Computed values

* Ca3CdS4 (P4/mmm): DFT-r2SCAN energy of formation -2.01 eV per atom
* Ag7Zn (Fm-3m, #225): DFT-r2SCAN field gradient Vzz (Zn) 0.00 ×10²¹ V/m²
* C16H9NO6 (Pc, #7): r²SCAN+rVV10 mean Bader basin volume (C) 9.7 Å³, mean Bader basin volume (H) 5.6 Å³, mean Bader basin volume (O) 16.1 Å³, mean Bader basin volume (N) 6.8 Å³
* Ba3Cu2In9 (Immm, #71): DFT-r2SCAN width of hyperbolic range 0.00 eV, mean interband ε2 from 800 to 2500 nm 45
* K2UMoO6 (I4/mmm, #139): r²SCAN+U shifted to the HSE06 gap refractive index at 589 nm (across c) 1.23, refractive index at 589 nm (along c) 2.84
* BaSr2Zn (I4/mmm, #139): DFT-r2SCAN energy of formation -0.09 eV per atom
* Zr5Sn4 (P6_3/mcm, #193): DFT-r2SCAN permittivity at 633 nm (ε1) 2.5, permittivity at 633 nm (ε2) 21
* Ba2Ga3Sn (Pmm2, #25): DFT-r2SCAN width of hyperbolic range 0.00 eV, mean interband ε2 from 800 to 2500 nm 14
* SmAsTe (Pnma): r²SCAN+rVV10 elastic constant (C11) 123 GPa, elastic constant (C12) 53.7 GPa, elastic constant (C13) 39.7 GPa, elastic constant (C22) 130 GPa, elastic constant (C23) 36.9 GPa, elastic constant (C33) 123 GPa
* As2Te5 (C2/m): r²SCAN+rVV10 calculated band gap with spin-orbit coupling 0.00 eV
* YRhP (P-6m2, #187): DFT-r2SCAN colour CIELAB (L*) 78, colour CIELAB (a*) 4, colour CIELAB (b*) 8, colour CIELAB (C*) 9
* ErNi10Si2 (P4/nmm, #129): DFT-r2SCAN plasma frequency 2.94 eV, rms Fermi velocity 2.22 ×10⁵ m/s, resistivity times mean free path 14.7 ×10⁻¹⁶ Ω m², lowest plasma frequency 2.69 eV, highest plasma frequency 3.06 eV, resistivity times mean free path along best axis 13.8 ×10⁻¹⁶ Ω m²
* Zr3Ag4 (I4/mmm, #139): DFT-r2SCAN bulk modulus 118 GPa
* Ti5V7 (P-3m1, #164): DFT-r2SCAN plasma frequency 1.52 eV, rms Fermi velocity 1.05 ×10⁵ m/s, resistivity times mean free path 24.9 ×10⁻¹⁶ Ω m², lowest plasma frequency 1.19 eV, highest plasma frequency 1.66 eV, resistivity times mean free path along best axis 21.6 ×10⁻¹⁶ Ω m²
* BaLa2FeS5 (I4/mcm, #140): DFT-r2SCAN mean Bader basin volume (Ba) 26.4 Å³, mean Bader basin volume (La) 20.4 Å³, mean Bader basin volume (Fe) 12.4 Å³, mean Bader basin volume (S) 27.5 Å³
* NiIr3 (Pmmm): DFT-r2SCAN resistivity times mean free path along worst axis 9.26 ×10⁻¹⁶ Ω m²